Ir4Si3 (space group Ia-3d)
functional: r2SCAN meta-GGA
crystallographic density Dx: 14.67 g/cm^3
decomposition energy (negative if stable): 122 meV per atom
cohesive energy per atom: 6.64 eV atom⁻¹
density of states at the Fermi level: 0.28 per eV per atom

hexagonal Ni-Cu-Sn compound NiCu₆Sn (space group P6₃/mmc)
functional: r2SCAN meta-GGA
crystallographic density Dx: 9.22 g/cm^3
decomposition energy (negative if stable): 144 meV per atom
cohesive energy per atom: 3.82 eV atom⁻¹
density of states at the Fermi level: 0.35 per eV per atom

orthorhombic Mo₃N₄ (molybdenum nitride) (space group Cmc2₁)
functional: r2SCAN meta-GGA
crystallographic density Dx: 7.56 g/cm^3
cohesive energy per atom: 5.67 eV atom⁻¹
density of states at the Fermi level: 0.04 per eV per atom

Nb6Si (space group Pmmn), no spin
functional: r2SCAN meta-GGA
crystallographic density Dx: 7.71 g/cm^3
cohesive energy per atom: 6.18 eV atom⁻¹
density of states at the Fermi level: 0.944 per eV per atom

NiPtGeO5 (space group P1)
functional: r2SCAN+U
crystallographic density Dx: 7.61 g/cm^3
decomposition energy (negative if stable): 74 meV per atom

monoclinic Zr₃CO₄ (space group P2₁/m)
functional: r2SCAN+rVV10
crystallographic density Dx: 6.06 g/cm^3
decomposition energy (negative if stable): 51 meV per atom
cohesive energy per atom: 7.69 eV atom⁻¹
density of states at the Fermi level: 0.03 per eV per atom

trigonal Au₄PCl (space group P3̄)
functional: r2SCAN+rVV10
crystallographic density Dx: 11.77 g/cm^3
decomposition energy (negative if stable): 109 meV per atom
cohesive energy per atom: 3.46 eV atom⁻¹
density of states at the Fermi level: 0.25 per eV per atom

tetragonal Pb₂TiO₃ (lead titanium oxide) (space group I4mm)
functional: r2SCAN+U+rVV10
crystallographic density Dx: 8.82 g/cm^3
decomposition energy (negative if stable): 27 meV per atom
density of states at the Fermi level: 0.10 per eV per atom

monoclinic Fe₂NbSb (iron niobium antimonide) (space group P2₁/c)
functional: r2SCAN+rVV10
crystallographic density Dx: 8.58 g/cm^3
decomposition energy (negative if stable): 340 meV per atom
cohesive energy per atom: 4.72 eV atom⁻¹
density of states at the Fermi level: 0.49 per eV per atom

monoclinic Tl₂OsCOBr₂F₃ (space group P2₁/c)
functional: r2SCAN+rVV10
crystallographic density Dx: 6.51 g/cm^3
decomposition energy (negative if stable): 28 meV per atom
cohesive energy per atom: 4.28 eV atom⁻¹

hexagonal LaY₂H₆ (lanthanum yttrium hydride) (space group P6̄2m)
functional: r2SCAN meta-GGA
crystallographic density Dx: 4.89 g/cm^3
decomposition energy (negative if stable): 238 meV per atom
cohesive energy per atom: 3.45 eV atom⁻¹
density of states at the Fermi level: 0.41 per eV per atom

CuMnWO5F (space group Pna21)
functional: r2SCAN+U
crystallographic density Dx: 6.82 g/cm^3
decomposition energy (negative if stable): 46 meV per atom

orthorhombic Co₂Sn₂Ge (cobalt tin germanide) (space group Fmmm)
functional: r2SCAN meta-GGA
crystallographic density Dx: 8.81 g/cm^3
decomposition energy (negative if stable): 94 meV per atom
cohesive energy per atom: 3.92 eV atom⁻¹
density of states at the Fermi level: 0.30 per eV per atom

hexagonal lithium barium orthosilicate (space group P6₃cm)
functional: r2SCAN meta-GGA
crystallographic density Dx: 4.03 g/cm^3
decomposition energy (negative if stable): -5 meV per atom
cohesive energy per atom: 5.52 eV atom⁻¹

trigonal V₂Cr₃Si (vanadium chromium silicide) (space group P3̄m1)
functional: r2SCAN meta-GGA
crystallographic density Dx: 6.27 g/cm^3
decomposition energy (negative if stable): 117 meV per atom
cohesive energy per atom: 4.25 eV atom⁻¹
density of states at the Fermi level: 0.61 per eV per atom

trigonal Li₇O₃ (lithium oxide) (space group P3̄m1)
functional: r2SCAN meta-GGA
crystallographic density Dx: 1.73 g/cm^3
decomposition energy (negative if stable): 12 meV per atom
cohesive energy per atom: 3.73 eV atom⁻¹
density of states at the Fermi level: 0.05 per eV per atom

β-beryllia
functional: r2SCAN meta-GGA
crystallographic density Dx: 2.92 g/cm^3
decomposition energy (negative if stable): 15 meV per atom
cohesive energy per atom: 6.28 eV atom⁻¹
measured: density 2.69 g/cm³ (beta, tetragonal); BeO (P63mc): cohesive energy 269 kcal/mol (298 K)

triclinic Zr₂O₃(CO₃) (space group P1̄)
functional: r2SCAN+rVV10
crystallographic density Dx: 4.67 g/cm^3
decomposition energy (negative if stable): 89 meV per atom
cohesive energy per atom: 6.99 eV atom⁻¹

orthorhombic TiGa₃Si₂ (titanium gallium silicide) (space group Pmma)
functional: r2SCAN meta-GGA
crystallographic density Dx: 5.08 g/cm^3
decomposition energy (negative if stable): 44 meV per atom
cohesive energy per atom: 3.99 eV atom⁻¹
density of states at the Fermi level: 0.26 per eV per atom

rhombohedral germanium monosulfide (space group R3̄m)
functional: r2SCAN+rVV10
crystallographic density Dx: 4.10 g/cm^3
decomposition energy (negative if stable): 32 meV per atom
cohesive energy per atom: 3.84 eV atom⁻¹
measured: GeS (Pnma): cohesive energy 715 kJ/mol (heats of formation); GeS (amorphous): density 3.31 g/cm³

trigonal In₂C (indium carbide) (space group P3̄)
functional: r2SCAN meta-GGA
crystallographic density Dx: 6.00 g/cm^3
cohesive energy per atom: 4.09 eV atom⁻¹
density of states at the Fermi level: 0.36 per eV per atom

tetragonal Zr-Ti-Bi compound Zr₂TiBi (space group I4/mcm)
functional: r2SCAN meta-GGA
crystallographic density Dx: 8.21 g/cm^3
decomposition energy (negative if stable): 5 meV per atom
cohesive energy per atom: 4.90 eV atom⁻¹
density of states at the Fermi level: 0.66 per eV per atom

Ga7C (space group C2/m)
functional: r2SCAN meta-GGA
crystallographic density Dx: 5.60 g/cm^3
decomposition energy (negative if stable): 37 meV per atom
cohesive energy per atom: 3.40 eV atom⁻¹
density of states at the Fermi level: 0.17 per eV per atom

hollandite RbCr₄O₈
functional: r2SCAN+U
crystallographic density Dx: 4.90 g/cm^3
decomposition energy (negative if stable): 19 meV per atom
density of states at the Fermi level: 0.20 per eV per atom

orthorhombic YSc₃Te₆ (yttrium scandium telluride) (space group Fdd2)
functional: r2SCAN+rVV10
crystallographic density Dx: 5.33 g/cm^3
cohesive energy per atom: 4.69 eV atom⁻¹

V3Zn3C (space group Fd-3m)
functional: DFT (PBEsol)
crystallographic density Dx: 7.15 g/cm^3
decomposition energy (negative if stable): -12 meV per atom
density of states at the Fermi level: 0.39 per eV per atom

hexagonal W₂Be₃Si (tungsten beryllium silicide) (space group P6₃/mmc)
functional: r2SCAN meta-GGA
crystallographic density Dx: 10.74 g/cm^3
decomposition energy (negative if stable): 24 meV per atom
cohesive energy per atom: 5.63 eV atom⁻¹
density of states at the Fermi level: 0.26 per eV per atom

GaHfN (space group P3m1)
functional: r2SCAN meta-GGA
crystallographic density Dx: 10.23 g/cm^3
decomposition energy (negative if stable): 148 meV per atom
cohesive energy per atom: 5.79 eV atom⁻¹
density of states at the Fermi level: 0.25 per eV per atom

rhombohedral MnFeIn₂O₆ (manganese iron indium oxide) (space group R3m)
functional: r2SCAN+U
crystallographic density Dx: 6.18 g/cm^3
decomposition energy (negative if stable): 28 meV per atom

monoclinic RuNF₂ (space group P2/m)
functional: r2SCAN+rVV10
crystallographic density Dx: 5.30 g/cm^3
decomposition energy (negative if stable): 1 meV per atom
cohesive energy per atom: 4.57 eV atom⁻¹
density of states at the Fermi level: 0.31 per eV per atom

tetragonal Co₂HfSnO₆ (cobalt hafnium tin oxide) (space group I4₁22)
functional: r2SCAN+U+rVV10
crystallographic density Dx: 7.24 g/cm^3
decomposition energy (negative if stable): 113 meV per atom

Mg2ScTi3S8 (space group R-3m)
functional: r2SCAN meta-GGA
crystallographic density Dx: 2.88 g/cm^3
decomposition energy (negative if stable): 56 meV per atom
cohesive energy per atom: 4.92 eV atom⁻¹
density of states at the Fermi level: 0.18 per eV per atom